## AlFe2MoN (space group No. 123)
SevenNet-l3i5 (machine-learned potential) results
minimum optical phonon frequency ω_min at the Γ point (imaginary modes negative): -178.1 cm-1

## ZnSrGeS4 (space group No. 82)
PET-OMat-S+D3(BJ) (machine-learned potential) results
bulk modulus K: 37 GPa

## L21 GaNi2Ta
HSE06 results
calculated bandgap: 0.00 eV

## diiron silicide (space group No. 164)
HSE12s results
remark: doubtful
cell volume per atom: 12.7 Å3/atom